Relaxed structures from a DFT study of these cases:
- C on N's site with added H near the interface of pseudomorphic Al0.25Ga0.75N on GaN(0001)
- C on N's site near the interface of pseudomorphic Al0.25Ga0.75N on GaN(0001)

They can include metastable forms and reference structures, such as a clean host or a free molecule. Learned potentials proposed many of the starting structures, and made any amorphous part.

A periodic cell (Al20CGa140N159, charge +3), relaxed in r2SCAN:
320
Lattice="12.7344 0 0 0 11.0283 0 0 0 25.7721" pbc="T T T"
N 3.183 1.837 0.666
N 6.365 1.839 0.712
N 9.548 1.836 0.664
N 12.732 1.837 0.71
N 1.589 4.593 0.71
N 4.776 4.593 0.712
N 7.955 4.593 0.712
N 11.141 4.593 0.71
N -0.001 7.35 0.666
N 3.183 7.353 0.712
N 6.366 7.351 0.668
N 9.549 7.352 0.712
N 1.592 10.105 0.711
N 4.772 10.107 0.712
N 7.959 10.107 0.712
N 11.139 10.105 0.71
Ga 1.597 0.919 1.324
Ga 4.769 0.92 1.33
Ga 7.962 0.919 1.33
Ga 11.133 0.918 1.323
Ga 3.183 3.668 1.325
Ga 6.366 3.674 1.341
Ga 9.547 3.666 1.324
Ga 12.733 3.673 1.33
Ga 1.586 6.435 1.325
Ga 4.78 6.435 1.33
Ga 7.952 6.434 1.33
Ga 11.146 6.435 1.325
Ga 3.183 9.189 1.341
Ga 6.366 9.183 1.33
Ga 9.549 9.188 1.341
Ga 12.733 9.183 1.328
N 1.593 0.917 3.286
N 4.77 0.919 3.291
N 7.956 0.918 3.291
N 11.134 0.916 3.284
N 3.182 3.673 3.288
N 6.364 3.675 3.299
N 9.545 3.671 3.287
N 12.731 3.674 3.289
N 1.588 6.435 3.288
N 4.775 6.433 3.291
N 7.954 6.433 3.291
N 11.142 6.434 3.289
N 3.182 9.189 3.298
N 6.364 9.187 3.291
N 9.547 9.188 3.298
N 12.732 9.186 3.29
Ga 3.18 1.837 3.926
Ga 6.363 1.836 3.924
Ga 9.545 1.834 3.925
Ga 12.728 1.829 3.903
Ga 1.589 4.595 3.909
Ga 4.771 4.596 3.924
Ga 7.955 4.595 3.923
Ga 11.135 4.593 3.906
Ga 9.546 7.35 3.923
Ga 3.182 7.351 3.924
Ga 6.364 7.352 3.927
Ga 12.732 7.351 3.926
Ga 1.588 10.107 3.922
Ga 4.774 10.109 3.924
Ga 7.954 10.108 3.924
Ga 11.139 10.106 3.921
N 3.18 1.839 5.886
N 6.366 1.837 5.883
N 9.55 1.836 5.885
N 12.731 1.822 5.856
N 1.597 4.598 5.866
N 4.775 4.596 5.883
N 7.958 4.594 5.882
N 11.134 4.595 5.864
N 0.002 7.347 5.886
N 9.552 7.347 5.883
N 3.186 7.353 5.882
N 6.369 7.352 5.885
N 1.591 10.107 5.882
N 4.776 10.111 5.883
N 7.959 10.107 5.883
N 11.142 10.102 5.88
Ga 1.588 0.918 6.514
Ga 4.774 0.919 6.52
Ga 7.957 0.916 6.519
Ga 11.142 0.91 6.516
Ga 3.182 3.678 6.521
Ga 6.366 3.673 6.519
Ga 9.549 3.673 6.517
Ga 12.733 3.662 6.502
Ga 1.598 6.43 6.523
Ga 4.778 6.434 6.52
Ga 7.959 6.431 6.519
Ga 11.145 6.427 6.516
Ga 0.001 9.187 6.518
Ga 3.187 9.192 6.519
Ga 6.367 9.191 6.52
Ga 9.55 9.186 6.518
N 1.586 0.915 8.472
N 4.768 0.926 8.474
N 7.951 0.917 8.474
N 11.124 0.89 8.472
C 0.017 3.679 8.474
N 3.197 3.684 8.475
N 6.364 3.676 8.475
N 9.534 3.675 8.474
N 4.779 6.44 8.475
N 7.956 6.431 8.474
N 11.138 6.434 8.474
N 1.613 6.461 8.476
N 3.187 9.204 8.475
N 6.364 9.194 8.474
N 9.543 9.18 8.474
N 12.731 9.187 8.474
Ga 3.173 1.847 9.116
Ga 6.359 1.839 9.119
Ga 9.542 1.832 9.114
Ga 12.703 1.816 9.12
Ga 1.589 4.618 9.131
Ga 4.775 4.607 9.123
Ga 7.943 4.6 9.124
Ga 11.113 4.598 9.136
Ga 0.004 7.348 9.117
Ga 3.192 7.367 9.124
Ga 6.364 7.36 9.119
Ga 9.536 7.35 9.124
Ga 1.585 10.102 9.121
Ga 4.775 10.12 9.12
Ga 7.95 10.11 9.119
Ga 11.133 10.091 9.121
N 3.182 1.843 11.065
N 6.367 1.838 11.069
N 9.549 1.837 11.064
N 12.73 1.827 11.08
N 1.61 4.611 11.093
N 4.778 4.602 11.072
N 7.962 4.597 11.071
N 11.131 4.601 11.084
N 9.552 7.349 11.07
N 0.003 7.354 11.066
N 3.191 7.358 11.073
N 6.371 7.354 11.065
N 1.59 10.112 11.069
N 4.78 10.115 11.07
N 7.957 10.11 11.069
N 11.143 10.107 11.071
Ga 1.599 0.92 11.718
Ga 4.775 0.922 11.717
Ga 7.957 0.918 11.717
Ga 11.134 0.916 11.721
Ga 0.01 3.678 11.7
Ga 3.192 3.678 11.724
Ga 6.368 3.674 11.71
Ga 9.545 3.667 11.724
Ga 1.6 6.444 11.727
Ga 4.782 6.438 11.721
Ga 7.959 6.434 11.721
Ga 11.149 6.443 11.723
Ga 0.002 9.191 11.719
Ga 3.19 9.196 11.709
Ga 6.368 9.19 11.719
Ga 9.549 9.191 11.709
N 0.002 3.678 13.645
N 6.368 3.677 13.649
N 3.184 9.194 13.649
N 9.55 9.191 13.649
N 1.622 0.939 13.671
N 4.745 0.939 13.671
N 7.989 0.937 13.67
N 11.111 0.937 13.673
N 3.187 3.642 13.676
N 9.551 3.64 13.674
N 1.563 6.457 13.678
N 4.807 6.453 13.673
N 7.929 6.451 13.672
N 11.175 6.453 13.674
N 0 9.157 13.671
N 6.367 9.156 13.671
Ga -0.001 1.839 14.294
Al 3.185 1.839 14.282
Ga 6.366 1.839 14.295
Al 9.548 1.837 14.283
Ga 1.593 4.598 14.294
Ga 4.777 4.598 14.297
Ga 7.957 4.597 14.297
Ga 11.143 4.596 14.294
Al 0.002 7.355 14.284
Ga 3.186 7.356 14.298
Al 6.367 7.354 14.282
Ga 9.549 7.353 14.296
Ga 1.592 10.11 14.295
Ga 4.776 10.112 14.295
Ga 7.957 10.11 14.295
Ga 11.142 10.108 14.295
N 3.183 1.838 16.173
N 9.551 1.838 16.174
N 0 1.874 16.245
N 6.367 1.873 16.246
N 1.561 4.578 16.246
N 4.807 4.578 16.248
N 7.929 4.577 16.247
N 11.174 4.578 16.245
N 0 7.353 16.175
N 3.185 7.389 16.248
N 6.368 7.353 16.173
N 9.551 7.387 16.247
N 1.622 10.093 16.246
N 4.745 10.092 16.247
N 7.99 10.092 16.246
N 11.112 10.092 16.247
Al 0 3.676 16.848
Al 6.367 3.675 16.849
Al 3.184 9.191 16.849
Al 9.55 9.19 16.849
Ga 1.598 0.923 16.854
Ga 4.769 0.922 16.854
Ga 7.964 0.922 16.854
Ga 11.136 0.923 16.853
Ga 3.184 3.67 16.853
Ga 9.551 3.669 16.854
Ga 1.587 6.437 16.853
Ga 4.782 6.437 16.855
Ga 7.953 6.437 16.854
Ga 11.149 6.437 16.854
Ga 0 9.184 16.854
Ga 6.367 9.183 16.853
N -0.001 3.676 18.74
N 6.367 3.676 18.741
N 3.182 9.191 18.741
N 9.55 9.19 18.74
N 1.623 0.938 18.809
N 4.742 0.938 18.809
N 7.991 0.937 18.809
N 11.11 0.938 18.809
N 3.183 3.638 18.809
N 9.55 3.638 18.809
N 1.559 6.452 18.809
N 4.807 6.452 18.809
N 7.926 6.452 18.809
N 11.174 6.451 18.809
N -0.001 9.152 18.809
N 6.366 9.152 18.809
Ga -0.001 1.844 19.412
Al 3.183 1.837 19.41
Ga 6.366 1.844 19.412
Al 9.55 1.837 19.41
Ga 1.586 4.591 19.411
Ga 4.78 4.592 19.411
Ga 7.953 4.591 19.411
Ga 11.147 4.591 19.411
Al -0.001 7.351 19.41
Ga 3.183 7.358 19.411
Al 6.366 7.351 19.411
Ga 9.55 7.357 19.412
Ga 1.597 10.106 19.412
Ga 4.769 10.105 19.411
Ga 7.963 10.105 19.412
Ga 11.136 10.105 19.411
N 3.183 1.837 21.302
N 9.55 1.837 21.302
N -0.001 7.351 21.302
N 6.367 7.351 21.303
N -0.001 1.874 21.371
N 6.366 1.874 21.371
N 1.558 4.575 21.371
N 4.807 4.576 21.371
N 7.925 4.575 21.371
N 11.174 4.576 21.371
N 3.183 7.389 21.371
N 9.55 7.388 21.371
N 1.623 10.09 21.371
N 4.742 10.089 21.371
N 7.99 10.09 21.371
N 11.109 10.089 21.371
Ga 1.597 0.921 21.968
Ga 4.768 0.921 21.969
Ga 7.963 0.921 21.969
Ga 11.135 0.921 21.968
Ga 3.183 3.668 21.968
Al 6.365 3.674 21.97
Ga 9.549 3.668 21.968
Al 12.733 3.675 21.969
Ga 1.585 6.436 21.968
Ga 4.78 6.435 21.969
Ga 7.952 6.435 21.969
Ga 11.147 6.436 21.968
Al 3.183 9.189 21.97
Ga 6.366 9.182 21.97
Al 9.549 9.189 21.97
Ga 12.733 9.182 21.968
N 1.624 0.937 23.93
N 4.739 0.937 23.93
N 7.99 0.937 23.93
N 11.106 0.937 23.93
N 3.182 3.635 23.93
N 9.548 3.635 23.93
N 6.365 3.675 23.868
N 12.732 3.675 23.867
N 1.556 6.452 23.93
N 4.807 6.452 23.931
N 7.923 6.451 23.931
N 11.174 6.452 23.93
N 6.365 9.149 23.931
N 12.732 9.149 23.93
N 3.182 9.189 23.868
N 9.548 9.188 23.868
Al 3.182 1.836 24.532
Ga 6.365 1.84 24.525
Al 9.547 1.836 24.532
Ga 12.732 1.839 24.521
Ga 1.587 4.592 24.521
Ga 4.777 4.592 24.524
Ga 7.953 4.591 24.524
Ga 11.143 4.591 24.521
Ga 3.182 7.355 24.524
Al 6.365 7.351 24.535
Ga 9.548 7.354 24.524
Al 12.732 7.35 24.532
Ga 1.593 10.105 24.523
Ga 4.77 10.106 24.525
Ga 7.96 10.105 24.525
Ga 11.136 10.105 24.523

A periodic cell (Al20CGa140N159, charge +3), relaxed in r2SCAN:
320
Lattice="12.7344 0 0 0 11.0283 0 0 0 25.7721" pbc="T T T"
N 3.185 1.813 0.671
N 6.366 1.82 0.709
N 9.547 1.813 0.671
N 12.733 1.815 0.742
N 1.585 4.567 0.733
N 4.78 4.573 0.709
N 7.951 4.573 0.709
N 11.147 4.567 0.734
N -0.001 7.325 0.661
N 3.187 7.327 0.708
N 6.366 7.328 0.668
N 9.545 7.327 0.708
N 1.596 10.081 0.716
N 4.776 10.084 0.707
N 7.955 10.084 0.707
N 11.136 10.081 0.716
Ga 1.607 0.889 1.314
Ga 4.778 0.892 1.315
Ga 7.954 0.892 1.315
Ga 11.125 0.889 1.314
Ga 3.195 3.647 1.308
Ga 9.536 3.647 1.308
Ga 6.366 3.653 1.336
Ga 12.733 3.651 1.343
Ga 1.589 6.421 1.311
Ga 4.783 6.411 1.325
Ga 7.949 6.411 1.325
Ga 11.143 6.422 1.311
Ga 3.194 9.16 1.325
Ga 6.366 9.158 1.323
Ga 9.538 9.16 1.325
Ga 12.733 9.154 1.307
N 1.607 0.871 3.306
N 4.78 0.881 3.278
N 7.951 0.881 3.278
N 11.125 0.871 3.306
N 3.2 3.642 3.276
N 6.366 3.641 3.3
N 9.531 3.642 3.276
N 1.592 6.412 3.282
N 4.779 6.396 3.294
N 7.952 6.396 3.294
N 11.14 6.412 3.282
N 3.198 9.145 3.284
N 9.533 9.145 3.284
N 12.733 9.137 3.269
N 6.366 9.152 3.289
N 12.733 3.629 3.389
Ga 12.733 1.741 3.837
Ga 3.213 1.812 3.89
Ga 6.366 1.803 3.91
Ga 9.519 1.812 3.89
Ga 1.646 4.589 3.859
Ga 4.786 4.565 3.923
Ga 7.946 4.565 3.922
Ga 11.086 4.589 3.859
Ga -0.001 7.311 3.917
Ga 3.195 7.315 3.916
Ga 6.366 7.32 3.923
Ga 9.537 7.315 3.916
Ga 1.599 10.031 3.876
Ga 11.133 10.031 3.876
Ga 4.781 10.074 3.911
Ga 7.951 10.074 3.911
N 3.222 1.821 5.848
N 9.51 1.821 5.849
N 1.601 10.005 5.831
N 11.131 10.005 5.831
N 6.366 1.806 5.874
N 1.611 4.563 5.871
N 4.769 4.552 5.894
N 7.963 4.552 5.894
N 11.121 4.563 5.871
N -0.001 7.291 5.885
N 3.181 7.288 5.884
N 6.366 7.313 5.888
N 9.55 7.289 5.884
N 4.773 10.072 5.878
N 7.959 10.072 5.878
N 12.733 1.742 6.037
Ga 12.733 3.636 6.006
Ga 1.734 0.783 6.391
Ga 10.998 0.783 6.392
Ga 4.798 0.878 6.508
Ga 7.933 0.879 6.508
Ga 3.187 3.638 6.526
Ga 6.365 3.638 6.514
Ga 9.545 3.639 6.525
Ga 1.589 6.399 6.529
Ga 4.781 6.39 6.519
Ga 7.95 6.39 6.519
Ga 11.142 6.4 6.527
Ga -0.001 9.131 6.493
Ga 3.204 9.12 6.504
Ga 9.527 9.121 6.503
Ga 6.366 9.151 6.511
N 1.707 0.754 8.35
Ga 12.733 1.528 8.307
N 11.025 0.755 8.35
N 4.774 0.902 8.467
N 7.957 0.903 8.467
N 6.365 3.649 8.478
N 3.106 3.65 8.494
N 9.625 3.651 8.493
N 1.571 6.381 8.495
N 4.775 6.392 8.479
N 7.957 6.392 8.478
N 11.16 6.383 8.493
N 3.203 9.125 8.465
N 9.528 9.126 8.464
N 12.733 9.145 8.456
N 6.366 9.165 8.47
Ga 3.174 1.802 9.089
Ga 6.366 1.815 9.111
Ga 9.558 1.802 9.089
Ga 4.771 4.571 9.126
Ga 7.957 4.57 9.126
Ga -0.001 7.331 9.139
Ga 3.202 7.314 9.125
Ga 6.365 7.329 9.115
Ga 9.528 7.316 9.124
Ga 1.613 10.016 9.087
Ga 11.119 10.017 9.087
Ga 4.78 10.088 9.103
Ga 7.952 10.089 9.103
Ga 1.623 4.631 9.277
Ga 11.097 4.639 9.276
C 0.011 2.978 9.523
N 0.007 2.425 10.709
N 3.174 1.883 11.042
N 9.558 1.882 11.042
N 1.58 10.14 11.042
N 11.152 10.14 11.042
N 6.366 1.864 11.063
N 4.771 4.613 11.074
N 7.963 4.613 11.073
N -0.001 7.399 11.085
N 3.201 7.398 11.072
N 6.366 7.37 11.064
N 9.532 7.397 11.072
N 4.781 10.144 11.058
N 7.952 10.143 11.058
N 1.646 4.729 11.189
N 11.091 4.725 11.187
Ga 1.722 0.88 11.72
Ga 4.793 0.942 11.716
Ga 7.939 0.942 11.716
Ga 11.006 0.878 11.723
Ga 6.366 3.701 11.714
Ga 4.783 6.456 11.728
Ga 7.949 6.456 11.728
Ga -0.001 9.226 11.731
Ga 3.213 9.219 11.711
Ga 6.366 9.207 11.715
Ga 9.519 9.218 11.711
Ga 3.2 3.717 11.765
Ga 9.533 3.716 11.765
Ga 1.619 6.555 11.781
Ga 11.115 6.553 11.781
Ga 0.003 3.978 11.863
N 1.604 0.988 13.626
N 11.128 0.988 13.627
N 6.366 3.707 13.65
N 3.18 9.235 13.644
N 9.552 9.234 13.644
N 4.738 0.972 13.662
N 7.994 0.972 13.662
N 3.185 3.675 13.698
N 9.548 3.675 13.697
N 12.733 3.745 13.728
N 1.562 6.51 13.716
N 4.803 6.483 13.676
N 7.929 6.483 13.676
N 11.17 6.51 13.715
N 6.366 9.186 13.666
N 12.733 9.197 13.672
Ga -0.001 1.891 14.308
Al 3.19 1.879 14.295
Ga 6.366 1.872 14.304
Al 9.542 1.879 14.295
Ga 4.785 4.63 14.318
Ga 7.947 4.63 14.318
Al -0.001 7.399 14.324
Ga 3.196 7.398 14.325
Al 6.366 7.384 14.29
Ga 9.536 7.398 14.324
Ga 1.589 10.138 14.307
Ga 4.779 10.143 14.303
Ga 7.953 10.143 14.303
Ga 11.143 10.137 14.308
Ga 1.616 4.655 14.351
Ga 11.116 4.655 14.351
N -0.001 1.901 16.241
N 3.177 1.86 16.171
N 6.366 1.897 16.246
N 9.555 1.86 16.172
N -0.001 7.386 16.199
N 6.366 7.377 16.174
N 1.622 10.125 16.243
N 4.744 10.118 16.245
N 7.988 10.118 16.245
N 11.11 10.124 16.244
N 1.566 4.61 16.278
N 4.807 4.602 16.258
N 7.926 4.602 16.258
N 11.166 4.61 16.278
N 3.187 7.419 16.262
N 9.545 7.419 16.262
Ga 4.768 0.945 16.865
Ga 7.964 0.945 16.865
Ga 11.136 0.95 16.873
Ga 1.597 0.95 16.873
Al -0.001 3.705 16.87
Ga 3.187 3.691 16.877
Al 6.366 3.698 16.865
Ga 9.545 3.691 16.877
Ga 1.588 6.472 16.884
Ga 4.784 6.462 16.873
Ga 7.948 6.462 16.873
Ga 11.144 6.472 16.885
Ga -0.001 9.216 16.876
Al 3.185 9.22 16.864
Ga 6.366 9.206 16.864
Al 9.546 9.22 16.864
N 6.366 3.689 18.748
N 3.18 9.208 18.746
N 9.551 9.208 18.746
N 1.622 0.954 18.816
N 4.74 0.952 18.811
N 7.992 0.953 18.811
N 11.11 0.954 18.816
N 3.183 3.65 18.82
N 9.549 3.65 18.82
N 12.733 3.689 18.751
N 1.558 6.468 18.827
N 4.807 6.466 18.818
N 7.925 6.466 18.818
N 11.174 6.469 18.827
N 6.366 9.166 18.811
N 12.733 9.171 18.819
Al 3.183 1.85 19.426
Al 9.549 1.85 19.426
Ga -0.001 1.859 19.431
Ga 6.366 1.857 19.422
Ga 1.585 4.604 19.428
Ga 4.781 4.604 19.426
Ga 7.951 4.604 19.427
Ga 11.147 4.604 19.429
Al -0.001 7.367 19.429
Ga 3.185 7.375 19.427
Al 6.366 7.365 19.422
Ga 9.548 7.375 19.427
Ga 1.597 10.121 19.429
Ga 4.769 10.119 19.422
Ga 7.963 10.119 19.422
Ga 11.135 10.121 19.429
N 3.181 1.839 21.311
N 9.551 1.839 21.311
N -0.001 7.355 21.314
N 6.366 7.354 21.305
N -0.001 1.877 21.383
N 6.366 1.876 21.375
N 1.557 4.576 21.382
N 4.806 4.577 21.379
N 7.926 4.577 21.379
N 11.175 4.576 21.382
N 3.183 7.392 21.379
N 9.549 7.392 21.379
N 1.623 10.094 21.381
N 4.741 10.092 21.375
N 7.991 10.092 21.375
N 11.108 10.094 21.381
Ga 1.597 0.924 21.983
Ga 4.769 0.922 21.976
Ga 7.963 0.923 21.976
Ga 11.135 0.924 21.983
Ga 3.182 3.669 21.981
Al 6.366 3.675 21.976
Ga 9.549 3.669 21.981
Al 12.733 3.676 21.985
Ga 1.585 6.436 21.978
Ga 4.782 6.438 21.976
Ga 7.95 6.438 21.976
Ga 11.146 6.437 21.978
Al 3.183 9.191 21.978
Ga 6.366 9.183 21.974
Al 9.548 9.191 21.978
Ga 12.733 9.185 21.98
N 1.623 0.929 23.944
N 4.74 0.928 23.934
N 7.992 0.928 23.934
N 11.109 0.929 23.944
N 3.181 3.625 23.942
N 9.55 3.625 23.942
N 6.366 3.665 23.868
N 12.733 3.663 23.883
N 1.557 6.439 23.938
N 4.81 6.442 23.932
N 7.921 6.442 23.932
N 11.175 6.439 23.938
N 6.366 9.138 23.93
N 12.733 9.139 23.938
N 3.183 9.179 23.871
N 9.549 9.179 23.872
Ga -0.001 1.829 24.535
Al 3.185 1.824 24.536
Ga 6.366 1.832 24.522
Al 9.547 1.824 24.536
Ga 1.587 4.58 24.531
Ga 4.781 4.583 24.522
Ga 7.951 4.583 24.522
Ga 11.145 4.58 24.531
Al -0.001 7.337 24.53
Ga 3.186 7.343 24.521
Al 6.366 7.34 24.536
Ga 9.546 7.343 24.521
Ga 1.596 10.093 24.524
Ga 4.774 10.094 24.522
Ga 7.958 10.094 24.521
Ga 11.136 10.093 24.524

A periodic cell (Al20CGa140N159, charge +4, net moment 1 μB), relaxed in r2SCAN:
320
Lattice="12.7344 0 0 0 11.0283 0 0 0 25.7721" pbc="T T T"
N 0.001 1.84 0.709
N 3.186 1.838 0.664
N 6.368 1.841 0.71
N 9.551 1.839 0.664
N 1.593 4.596 0.708
N 4.779 4.596 0.709
N 7.957 4.596 0.709
N 11.144 4.597 0.708
N 0.001 7.355 0.664
N 3.186 7.356 0.709
N 6.368 7.354 0.666
N 9.55 7.357 0.71
N 1.595 10.109 0.71
N 4.775 10.11 0.71
N 7.961 10.11 0.711
N 11.142 10.109 0.71
Ga 1.601 0.922 1.326
Ga 4.774 0.922 1.331
Ga 7.966 0.923 1.331
Ga 11.138 0.922 1.326
Ga 0.002 3.677 1.331
Ga 3.188 3.67 1.324
Ga 6.37 3.676 1.342
Ga 9.551 3.67 1.325
Ga 1.589 6.44 1.324
Ga 4.784 6.438 1.33
Ga 7.955 6.437 1.33
Ga 11.149 6.44 1.325
Ga 0.002 9.186 1.33
Ga 3.187 9.191 1.342
Ga 6.37 9.185 1.331
Ga 9.553 9.192 1.342
N 1.596 0.922 3.287
N 4.774 0.922 3.29
N 7.961 0.923 3.29
N 11.139 0.923 3.287
N 0 3.681 3.288
N 3.188 3.674 3.284
N 6.368 3.678 3.297
N 9.548 3.675 3.285
N 1.59 6.442 3.284
N 4.777 6.437 3.289
N 7.957 6.437 3.29
N 11.144 6.442 3.285
N 0 9.192 3.29
N 3.184 9.194 3.297
N 6.367 9.191 3.29
N 9.551 9.194 3.298
Ga -0.001 1.839 3.906
Ga 3.184 1.839 3.926
Ga 6.366 1.839 3.926
Ga 9.549 1.84 3.927
Ga 1.597 4.602 3.9
Ga 4.775 4.598 3.923
Ga 7.958 4.599 3.924
Ga 11.136 4.601 3.903
Ga 3.183 7.355 3.923
Ga 6.366 7.355 3.928
Ga 9.548 7.356 3.924
Ga 12.732 7.356 3.925
Ga 1.59 10.112 3.924
Ga 4.776 10.112 3.926
Ga 7.956 10.113 3.926
Ga 11.142 10.113 3.925
N 0.005 1.837 5.864
N 3.185 1.839 5.885
N 6.37 1.839 5.883
N 9.556 1.842 5.886
N 1.608 4.605 5.853
N 4.779 4.597 5.881
N 7.961 4.598 5.882
N 11.135 4.606 5.857
N 0.001 7.354 5.885
N 3.185 7.355 5.882
N 6.369 7.355 5.884
N 9.551 7.356 5.882
N 1.592 10.112 5.883
N 4.777 10.111 5.883
N 7.96 10.113 5.883
N 11.146 10.114 5.885
Ga 1.593 0.921 6.517
Ga 4.78 0.919 6.519
Ga 7.962 0.921 6.52
Ga 11.149 0.925 6.516
Ga 0.011 3.692 6.475
Ga 3.188 3.677 6.508
Ga 6.371 3.675 6.517
Ga 9.555 3.681 6.514
Ga 1.595 6.434 6.509
Ga 4.779 6.435 6.517
Ga 7.96 6.436 6.519
Ga 11.141 6.436 6.515
Ga 0.002 9.192 6.519
Ga 3.187 9.193 6.517
Ga 6.37 9.193 6.52
Ga 9.552 9.195 6.518
N 1.599 0.907 8.476
N 4.776 0.917 8.474
N 7.961 0.921 8.475
N 11.146 0.921 8.477
N 3.192 3.669 8.47
N 6.367 3.673 8.474
N 9.539 3.679 8.474
C 12.709 3.668 8.45
N 1.587 6.428 8.471
N 4.774 6.432 8.474
N 7.956 6.435 8.474
N 11.131 6.443 8.474
N -0.001 9.187 8.476
N 3.183 9.187 8.475
N 6.367 9.191 8.474
N 9.55 9.196 8.476
Ga 3.188 1.829 9.12
Ga 6.366 1.834 9.12
Ga 9.547 1.838 9.121
Ga 1.646 4.612 9.147
Ga 4.785 4.601 9.123
Ga 7.944 4.604 9.124
Ga 11.1 4.618 9.148
Ga 3.192 7.353 9.123
Ga 6.363 7.357 9.118
Ga 9.533 7.361 9.124
Ga 12.726 7.35 9.12
Ga 1.59 10.093 9.125
Ga 4.777 10.108 9.12
Ga 7.952 10.113 9.12
Ga 11.142 10.099 9.125
Ga 0.011 1.795 9.163
N 0 1.819 11.098
N 3.183 1.833 11.067
N 6.365 1.833 11.07
N 9.549 1.837 11.069
N 1.595 4.594 11.081
N 4.769 4.593 11.07
N 7.956 4.595 11.071
N 11.126 4.601 11.091
N 3.18 7.345 11.069
N 6.364 7.349 11.065
N 9.546 7.35 11.072
N 12.73 7.351 11.067
N 1.589 10.106 11.073
N 4.776 10.106 11.07
N 7.954 10.109 11.07
N 11.142 10.108 11.073
Ga 1.603 0.909 11.732
Ga 4.776 0.914 11.719
Ga 7.956 0.916 11.719
Ga 11.13 0.912 11.73
Ga 3.191 3.662 11.727
Ga 6.365 3.669 11.709
Ga 9.539 3.667 11.728
Ga 12.726 3.671 11.713
Ga 1.585 6.441 11.726
Ga 4.776 6.431 11.72
Ga 7.954 6.432 11.721
Ga 11.139 6.443 11.729
Ga 3.185 9.187 11.709
Ga 6.366 9.185 11.718
Ga 9.545 9.19 11.71
Ga 12.732 9.189 11.722
N 6.364 3.674 13.649
N 3.181 9.187 13.649
N 1.621 0.932 13.68
N 4.742 0.933 13.672
N 7.986 0.934 13.672
N 11.108 0.933 13.679
N 3.18 3.637 13.675
N 9.546 3.638 13.678
N 12.731 3.674 13.651
N 1.557 6.448 13.674
N 4.802 6.448 13.671
N 7.925 6.448 13.672
N 11.169 6.45 13.678
N 6.364 9.152 13.671
N 9.548 9.188 13.651
N 12.732 9.152 13.674
Al 3.183 1.833 14.286
Ga 6.364 1.835 14.295
Al 9.545 1.834 14.286
Ga 12.731 1.834 14.298
Ga 1.588 4.592 14.297
Ga 4.773 4.594 14.296
Ga 7.953 4.594 14.297
Ga 11.137 4.593 14.297
Ga 3.182 7.349 14.296
Al 6.363 7.35 14.28
Ga 9.545 7.351 14.297
Al 12.731 7.35 14.285
Ga 1.589 10.103 14.298
Ga 4.773 10.106 14.294
Ga 7.954 10.107 14.294
Ga 11.139 10.104 14.298
N 3.182 1.836 16.176
N 9.548 1.836 16.177
N 6.365 1.871 16.247
N 12.732 1.871 16.249
N 1.559 4.575 16.248
N 4.803 4.575 16.247
N 7.926 4.575 16.248
N 11.17 4.575 16.248
N 6.365 7.35 16.173
N 3.181 7.385 16.247
N 9.548 7.385 16.248
N 12.732 7.35 16.176
N 1.62 10.089 16.249
N 4.742 10.089 16.247
N 7.987 10.089 16.247
N 11.11 10.089 16.25
Al 6.364 3.673 16.848
Al 12.731 3.673 16.849
Al 3.182 9.187 16.848
Al 9.547 9.188 16.849
Ga 1.596 0.92 16.854
Ga 4.768 0.919 16.853
Ga 7.961 0.919 16.853
Ga 11.134 0.92 16.854
Ga 3.181 3.667 16.853
Ga 9.547 3.667 16.853
Ga 1.584 6.434 16.853
Ga 4.779 6.434 16.852
Ga 7.949 6.434 16.852
Ga 11.146 6.434 16.854
Ga 6.364 9.181 16.851
Ga 12.732 9.181 16.854
N 6.364 3.675 18.741
N 12.732 3.675 18.742
N 3.181 9.189 18.741
N 9.548 9.189 18.741
N 1.621 0.936 18.809
N 4.741 0.936 18.809
N 7.988 0.936 18.809
N 11.108 0.936 18.81
N 3.181 3.637 18.809
N 9.548 3.637 18.81
N 1.557 6.45 18.809
N 4.805 6.45 18.809
N 7.924 6.45 18.809
N 11.172 6.45 18.809
N 6.365 9.151 18.808
N 12.732 9.151 18.81
Al 3.181 1.836 19.408
Ga 6.364 1.842 19.41
Al 9.547 1.836 19.409
Ga 12.731 1.842 19.41
Ga 1.584 4.59 19.41
Ga 4.778 4.59 19.41
Ga 7.95 4.59 19.409
Ga 11.145 4.59 19.41
Al 12.731 7.35 19.409
Ga 3.181 7.356 19.41
Al 6.364 7.35 19.408
Ga 9.548 7.356 19.41
Ga 1.595 10.104 19.41
Ga 4.768 10.104 19.409
Ga 7.961 10.104 19.41
Ga 11.134 10.104 19.41
N 3.183 1.837 21.302
N 9.55 1.837 21.302
N -0.001 7.352 21.302
N 6.366 7.352 21.302
N -0.001 1.874 21.371
N 6.366 1.874 21.37
N 1.559 4.576 21.371
N 4.807 4.576 21.37
N 7.925 4.576 21.37
N 11.173 4.576 21.371
N 3.183 7.388 21.37
N 9.55 7.389 21.37
N 1.623 10.09 21.37
N 4.742 10.09 21.37
N 7.99 10.09 21.37
N 11.109 10.09 21.37
Ga 1.597 0.921 21.967
Ga 4.769 0.921 21.967
Ga 7.963 0.921 21.967
Ga 11.136 0.921 21.967
Al -0.001 3.675 21.968
Ga 3.183 3.668 21.966
Al 6.366 3.675 21.968
Ga 9.549 3.668 21.966
Ga 1.585 6.436 21.966
Ga 4.78 6.435 21.967
Ga 7.952 6.436 21.967
Ga 11.147 6.436 21.967
Ga -0.001 9.183 21.966
Al 3.183 9.189 21.968
Ga 6.366 9.183 21.967
Al 9.549 9.189 21.968
N 1.624 0.939 23.929
N 4.74 0.939 23.929
N 7.99 0.939 23.929
N 11.107 0.939 23.929
N 3.182 3.637 23.928
N 9.548 3.637 23.928
N 6.365 3.676 23.867
N 12.732 3.677 23.867
N 1.557 6.454 23.929
N 4.808 6.453 23.929
N 7.923 6.453 23.929
N 11.174 6.454 23.929
N 3.182 9.191 23.867
N 6.365 9.152 23.929
N 9.549 9.191 23.867
N 12.732 9.152 23.928
Al 3.182 1.838 24.53
Ga 6.364 1.842 24.524
Al 9.547 1.838 24.531
Ga 12.731 1.841 24.521
Ga 1.587 4.594 24.52
Ga 4.777 4.594 24.522
Ga 7.953 4.594 24.522
Ga 11.142 4.594 24.52
Ga 3.182 7.357 24.522
Al 6.365 7.353 24.533
Ga 9.547 7.357 24.523
Al 12.732 7.353 24.53
Ga 1.593 10.107 24.523
Ga 4.77 10.108 24.524
Ga 7.959 10.108 24.524
Ga 11.136 10.107 24.523
